* monoclinic HfO2 (P21/c), Ba on Hf's site next to Nb on Hf's site, charge 0, spin 1/2, about C1 symmetry, nucleus: Hf with 7 O at 2.00 to 2.77 Å, 2.77 Å from the atom with the most spin: DD-PBE0 on HSE06 geometries (remark: this charge is never the stable one; the isotropic part lacks core polarization) A_iso(¹⁷⁷Hf) -14.4 MHz, ¹⁷⁷Hf anisotropic hyperfine parameter b (A∥ = a + 2b) 0.30 MHz